[HSE06 ΔSCF on r2SCAN geometries] 4H-SiC, substitutional B impurity at the Si site next to a substitutional S impurity at the C site, 4H polytype, charge +1, on the Si site with 4 C at 1.88 to 1.89 Å and the C site with 4 Si at 1.88 to 1.90 Å, atom: S with 1 B at 2.07 Å and 3 Si at 2.18 to 2.19 Å, part of the defect (remark: such values missed their lab check, which had only other elements): core-level S 2p binding-energy shift (relative to S on C's site at charge +2) = -0.76 eV
[DFT-r2SCAN] orthorhombic IrSi (space group Pnma), solute Y atoms, rich limits set by the pure elements or spontaneous vacancies, ignoring other compounds (remark: this method missed its lab check; this route is in doubt): equilibrium activation energy of diffusion by Ir vacancies, from its most stable site (Ir-rich) = 4.36 eV, equilibrium activation energy of diffusion by Ir vacancies, from its most stable site (Si-rich) = 2.03 eV
[LAK on r2SCAN geometries] Pb-doped 4H-SiC (P6₃mc, 3.0×10²¹ cm⁻³, 6.25% of Si sites substituted), periodic array of neutral dopants, site beside 4 C (hexagonal), at the undoped r2SCAN lattice, site symmetry 3m, no spin-orbit coupling (remark: not checked against measurements; another form is close in energy, and other methods may prefer it): shift of the conduction band edge on doping (aligned at the host's cores) = 0.164 eV, spectral weight kept by the conduction band edge = 92 %, share of the conduction band edge on Pb = 4.6 %
[DFT (LDA)] Y-doped rutile TiO₂ with 2 Y replacing Ti and 1 O vacancy per 8 formula units, lowest arrangement found, (101) film clamped to the lattice of RuO2, space group P1 (remark: not checked against measurements; the rutile cell is partly reconstructed; the film keeps a shear from its dopants' order): strain imposed on the film's plane through the basal lattice constant (positive if tensile) = -5.65 %, strain imposed on the film's plane through lattice constant c (positive if tensile) = -0.73 %
[HSE06 on r2SCAN geometries] amorphous 1:3:6 indium-gallium-zinc oxide, O atom (bonded to 2 Ga and 1 Zn; 3.02 Å from the defect) at an O vacancy (charge +2; the missing O was bonded to 4 Zn; nearest metals Zn at 2.4 Å, Zn at 2.8 Å, Zn at 3.0 Å, Zn at 3.1 Å and Ga at 3.6 Å) (remark: such values missed their lab check; a learned potential made the glass; includes a lasting rearrangement of the glass): quadrupole coupling C_Q of ¹⁷O = 5.73 MHz
[LC-ωPBE-D3(BJ)/SMD//B3LYP-D4] the aqueous cleavage of the Si-Sb bond of SiH2(OH)-SbH2 (a cluster model of antimony-doped silicon) by HF2⁻ with NH4⁺, 3 further explicit waters, etchant at 1 mol/L, its parts already together, associative path (remark: this method missed its lab check): Gibbs energy of the reactant complex relative to the separated reactants (25 °C) = 21.7 kJ/mol, Gibbs energy of the first transition state relative to the separated reactants (Si-F forms, 25 °C) = 47.6 kJ/mol, Gibbs energy of the first intermediate relative to the separated reactants (adduct, 25 °C) = 34.7 kJ/mol, Gibbs energy of the second transition state relative to the separated reactants (Si-Sb breaks, 25 °C) = 43.6 kJ/mol, Gibbs energy of the second intermediate relative to the separated reactants (with the bond broken and a new group on the center, 25 °C) = 34.4 kJ/mol, Gibbs energy of the product complex relative to the separated reactants (25 °C) = -69.9 kJ/mol
[DFT-r2SCAN] a-Ga-Zn-O (cation ratio Ga:Zn = 2:1), O atom (bonded to 3 Ga; 3.20 Å from the defect) at interstitial H (charge +1; as a hydroxyl; nearest metals Ga at 2.3 Å, Ga at 2.5 Å, Ga at 2.5 Å, Ga at 2.7 Å and Zn at 2.8 Å) (remark: not checked against measurements; a learned potential made the glass; includes a lasting rearrangement of the glass; without the cell's charged background, about 0.2 eV higher per unit of positive charge; with the core hole its sign may differ): initial-state O 1s binding-energy shift (relative to its element's mean in the defect-free film) = 0.44 eV, initial-state O 1s binding-energy shift (relative to the same atom without the defect) = -0.07 eV
[harmonic transition-state theory on rev-vdW-DF2] SiHCl₃* → SiHCl₂* + Cl* on Si-terminated C54-TiSi₂(111) with preadsorbed N(CH₃)₂ at 3.7 nm⁻², 1.36 nm² cell (remark: this method missed its lab check on clean surfaces' barriers; the layer rearranges into a higher form than its reference, and a lower one may exist; the barrier may be too high, as the path starts above the reactants' lowest state; the surface itself rearranges; only an estimate, as no saddle converged): log10 of the backward rate constant in s⁻¹ (300 °C, per site at unit coverages) = -0.1
[optB88-vdW//rev-vdW-DF2] reaction Zr(CH3O)(MeCp)2* → Zr(MeCp)2* + CH3O* on Al-terminated D023-ZrAl3(110) (remark: the same calculation in rev-vdW-DF2 missed its lab check; the barrier may be far too high, as the path may not begin at the reactant's lowest pose): activation barrier from the adsorbed reactant = 1.35 eV
[r2SCAN on r2SCAN+rVV10 geometries] amorphous CaMgSi₂O₆ network, reaction Ca-O + NH3 → Ca-NH2 + H-O of one molecule with one Ca-O bond, at one 2.31 Å bond picked for a low transition state and for a low product, with the attacked Ca bonded to 6 O, and the leaving O to 1 Si and 2 Ca at angles of 108° and 132° to the bond (remark: the same calculation in r2SCAN+rVV10 missed its lab check on reaction energies; a learned potential made the glass; other bonds change too; the search is unsure in glasses with a metal; the attacked bond doesn't fully break): reaction energy (from the free gas and the empty glass, negative if favourable) = 0.70 eV
[DFT-r2SCAN] rutile GeO₂ (space group P4₂/mnm), N interstitial (remark: the spin is unsure; a lower state may be missing): unpaired electrons (charge +3) = 0.0
[DLPNO-CCSD(T)/CBS//B3LYP-D4 plus ωB97M-V/SMD solvation] Si-N bond breaking by acid hydrolysis (H₃O⁺ in water, Si3N4 cluster model SiF₃-NHSiH₃), 1 further explicit water, etchant at 1 mol/L, associative path (remark: this method missed its lab check; the change with temperature is unreliable; with so few waters the barrier may be far off; ωB97M-V's Si-N barriers are far below those from measured etch rates): log10 of the Eyring rate per bond in s⁻¹ (80 °C, 1 mol/L of etchant) = 4.2, log10 of the Eyring rate per bond in s⁻¹ (160 °C, 1 mol/L of etchant) = 4.7
[binary-encounter-Bethe (BEB) theory on G0W0 levels//ωB97X-D3(BJ)] gaseous Co(CO)2(NO)(SMe2), name: dicarbonyl(dimethyl sulfide)(nitrosyl)cobalt (remark: not checked against measurements; spin-contaminated): electron-impact ionization rate coefficient (Maxwellian electrons, kT = 2 eV) = 8.2e-16 m³/s, electron-impact ionization rate coefficient (Maxwellian electrons, kT = 3 eV) = 5.1e-15 m³/s, electron-impact ionization rate coefficient (Maxwellian electrons, kT = 5 eV) = 2.9e-14 m³/s, electron-impact ionization rate coefficient (Maxwellian electrons, kT = 10 eV) = 1.5e-13 m³/s
[HISS] oxygen vacancy with adjacent nitrogen substitution (2 N for 2 O) close to the interface of amorphous SiO₂ on amorphous InGaZnO₄ (model 2), 0.5 Å into the amorphous InGaZnO4 from interface 2 (remark: one site in one model; involves a charge at which two N have bonded as N2 or its anion; the defect moves or rebonds away from this site; a nearby site is lower; a lower state of another sort isn't counted; includes a wider rearrangement of the stack; an unsure charge correction; the same calculation in HSE06 missed its lab check): transition level above valence band of amorphous InGaZnO4 (+5/+3) = 1.96 eV
[PBEsol + Landauer transport] Zn-doped Σ9 (114)[11̄0] symmetric tilt grain boundary in fcc Ir, substituting for Ir, 3.19 solute atoms per nm² (remark: the same calculation in r2SCAN missed its lab check on pure metals' clean boundaries; a lower structure may exist; may not be converged): specific resistance added to the clean boundary's = 0.090 fΩ m², specific resistance = 0.633 fΩ m², mean electron reflection probability = 56.6 %, Landauer conductance per area = 0.8949 ×10¹⁵ S/m²
[LAK on r2SCAN geometries] amorphous 1:1:2 indium-gallium-zinc oxide, O atom (bonded to 1 Ga and 2 Zn; to 1 In, 1 Ga and 2 Zn without the defect; 2.80 Å from the defect) at an O vacancy (charge 0; the missing O was bonded to 1 In and 2 Zn; nearest metals Zn at 1.9 Å, Zn at 2.0 Å, Ga at 2.7 Å, In at 2.7 Å and Zn at 3.5 Å) (remark: such values missed their lab check; a learned potential made the glass): quadrupole coupling C_Q of ¹⁷O = 3.60 MHz
[r2SCAN on HSE06 geometries] wurtzite ZnO, substitutional Ag impurity at the Zn site next to a missing O atom, charge 0, spin 1/2, about Cs symmetry, nucleus: O with 4 Zn at 1.93 to 1.99 Å, 3.13 Å from the atom with the most spin (remark: this charge is never the stable one; in a test radical the isotropic part was over 25% off the all-electron value): isotropic ¹⁷O hyperfine coupling a = -15.0 MHz, axial ¹⁷O hyperfine coupling b (A∥ = a + 2b) = -5.97 MHz
[HSE06 + transition-state theory with r2SCAN prefactors] hydrogen interstitial defect in a-In-Ga-O, In/Ga = 1/5, 180-atom sample no. 4 (remark: a learned potential made the glass; the activation energy is too high, to judge by measurements): log10 of the defect's diffusivity in cm²/s (charge +1, at 100 °C) = -18.7, log10 of the defect's diffusivity in cm²/s (charge +1, at 200 °C) = -15.0, log10 of the defect's diffusivity in cm²/s (charge +1, at 300 °C) = -12.6
[harmonic transition-state theory on RPBE//rev-vdW-DF2] the reaction Rh(hfac)(CO)2* → Rh(hfac)(CO)* + CO* on Rh(211) precovered with 5.6 O per nm², 1.78 nm² cell, hfac: hexafluoroacetylacetonate (remark: may be too fast, as any rise to the separated fragments isn't counted; the reactant is unbound in this method, so this means little): log10 of the forward rate constant in s⁻¹ (200 °C) = 11.0, log10 of the forward rate constant in s⁻¹ (300 °C) = 11.3, log10 of the forward rate constant in s⁻¹ (400 °C) = 11.6
[PBEsol on HSE06 geometries] SiO₂-on-silicon system with (110) substrate orientation, Si vacancy (charge 0; 8.6 Å into the Si from the interface; nearest its centre are Si at 2.0 Å, Si at 2.0 Å and Si at 2.1 Å) in a stack (remark: atoms' shifts narrowly missed their lab check; one small model of the interface): initial-state Si 2p binding-energy shift caused by the defect (mean over 5 atoms 3.9 Å from the defect's centre) = -0.07 eV, initial-state Si 2p binding-energy shift caused by the defect (one atom 4.4 Å from the defect's centre) = -0.01 eV
[DFT-HSE06] anatase (TiO₂), substitutional N impurity at the O site, net spin 1 μB at charge +2 and 0 μB at charge +1, in a metastable form at charge +2 (remark: one charge is never the lowest (negative U); the host also self-traps holes; such energies were too low in their lab check): vertical emission energy if radiative (hole capture at charge +1) = 1.14 eV
[HSE06 on r2SCAN geometries] a-In-Zn-O (cation ratio In:Zn = 1:2), O atom (bonded to 4 In at 2.08 to 2.35 Å), defect-free, quenched sample 5 (remark: such values missed their lab check; a learned potential made the glass): quadrupole coupling C_Q of ¹⁷O = -2.45 MHz
[r2SCAN + one-dimensional multiphonon theory with HSE06 coupling] α-quartz SiO₂ (space group P3₂21), substitutional S impurity at the O site next to a substitutional Sn impurity at the Si site, net spin 0 μB at charge 0 and 1 μB at charge -1 (remark: one vibration describes it poorly; near or past the s-wave limit, so it only shows fast capture; such values missed their lab check badly, and real capture can be far faster): direct multiphonon capture cross-section at 300 K (electron capture at charge 0) = 1.7e-13 cm²
[DFT-PBEsol] pristine Mo(110), band of the wag of CH2 bonded to C and three Mo (one mode per cell) at the reacting site after the step ZnEt2 → ZnEt* + Et*, 1.1 nm² cell (remark: such values missed their lab check in r2SCAN+rVV10; the product may have lower forms): harmonic wavenumber = 1132 cm-1
[DFT-HSE06] interstitial-type O defect near the boundary of non-crystalline HfO₂ on non-crystalline InGaZnO₄, 6.1 Å into the amorphous InGaZnO4 from interface 1, bonded to 1 In + 1 O + 1 Zn at charge 0, bonded to 3 Ga + 1 In at charge -2 (remark: one site in one model; shallow levels aren't counted): stable charge with the Fermi level at the VBM of amorphous InGaZnO4 = 0.00 e, stable charge with the Fermi level at the CBM of amorphous InGaZnO4 = -2 e
[r2SCAN ΔSCF] amorphous In-Ga oxide (In:Ga = 2:1), In atom (with a share of the trapped electrons; neighbours O at 2.14, 2.20 and 2.38 Å; nearest metal In at 3.33 Å; 2.53 Å from the defect) at interstitial H (charge -1; as a hydroxyl; nearest metals Ga at 2.4 Å, In at 2.5 Å, In at 2.7 Å, In at 2.9 Å and In at 3.0 Å) (remark: not checked against measurements; a learned potential made the glass; the structure isn't a minimum in HSE06; it may ionize in a larger cell; metals trap two of the electrons, and in HSE06 such forms are almost never as stable as charge +1; without the cell's charged background, about 0.2 eV higher per unit of positive charge): core-level In 3d binding-energy shift (relative to its element's mean in the defect-free film) = -1.19 eV
[a mean-field microkinetic model on rev-vdW-DF2 (worse than guessing on published processes)] thermal (plasma-free) ALD of W on W(110), WF₆ + CH₃CH₂OH chemistry, doses: 10 Pa for 2 s then 100 Pa for 10 s, with 5 s purges (remark: this model missed its lab check; no growth of W, with solid WC favoured; that may be false, as this functional puts deposition too far uphill): net W growth per cycle (100 °C) = 0.00 atoms/nm², net W growth per cycle (200 °C) = 0.00 atoms/nm²
[r2SCAN on HSE06 geometries] alpha-Al₂O₃ (space group R3̄c), substitutional F impurity at the O site next to a substitutional Zn impurity at the Al site, charge -1, spin 1/2, about C1 symmetry, nucleus: O with 3 Al at 1.81 to 1.90 Å and 1 Zn at 1.93 Å, 1.93 Å from the atom with the most spin (remark: this charge is never the stable one): quadrupole coupling eQVzz/h of ¹⁷O = 1.83 MHz, net spin on the atom (in its Voronoi cell) = 0.047 electrons
[r2SCAN + defect scattering theory] orthorhombic AlZr (space group Cmcm), C interstitial next to a missing Zr atom (remark: not checked against measurements; only metastable, as the same atoms are lower as a pair): residual resistivity in the dilute limit (averaged over directions) = 51.4 μΩ cm per at.%, residual resistivity in the dilute limit (along a) = 22.4 μΩ cm per at.%, residual resistivity in the dilute limit (along b) = 74.0 μΩ cm per at.%, residual resistivity in the dilute limit (along c) = 57.8 μΩ cm per at.%
[DFT-HSE06] HfZrO4 (space group Pc), interstitial N, net spin 0 μB at charge +1 and 1 μB at charge 0 (remark: one vibration describes it poorly; such values missed their lab check): Huang Rhys factor (charge +1, from the geometry of charge 0) = 26, effective phonon energy (charge +1, along the +1/0 configuration coordinate) = 65 meV, effective phonon energy (charge 0, along the +1/0 configuration coordinate) = 34 meV
[DFT-r2SCAN] amorphous In-Ga-Zn oxide (In:Ga:Zn = 3:2:1), O atom (bonded to 1 In and 2 Ga; 2.65 Å from the defect) at an O vacancy holding one H (charge -1; as H on metal; the missing O was bonded to 2 In and 2 Ga; nearest metals Ga at 1.7 Å, Ga at 1.9 Å, In at 2.9 Å, In at 3.4 Å and In at 3.4 Å) (remark: not checked against measurements; a learned potential made the glass; it may ionize in a larger cell; metals trap two of the electrons, and in HSE06 such forms are almost never as stable as charge +1; includes a lasting rearrangement of the glass; without the cell's charged background, about 0.2 eV higher per unit of positive charge; with the core hole its sign may differ): initial-state O 1s binding-energy shift (relative to its element's mean in the defect-free film) = 0.44 eV, initial-state O 1s binding-energy shift (relative to the same atom without the defect) = 0.18 eV
[HSE06 ΔSCF] a-Al₂O₃ on a-InGaZn₄O₇, O atom (bonded to 2 Zn at 1.89 to 1.93 Å and 1 In at 2.01 Å; 6.0 Å from the defect's centre; 6.3 Å into the amorphous InGaZn4O7 from the interface) at N on O's site with added H (charge +5; spin moment 1 μB; 6.7 Å into the amorphous InGaZn4O7 from the interface) in a stack (remark: atoms' shifts narrowly missed their lab check; one small model of the interface; the mean of any spin-split line; includes a wider rearrangement of the stack; an unsure alignment; atoms move off their sites): core-level O 1s binding-energy shift (relative to the mean line inside the amorphous InGaZn4O7 without the defect) = 0.14 eV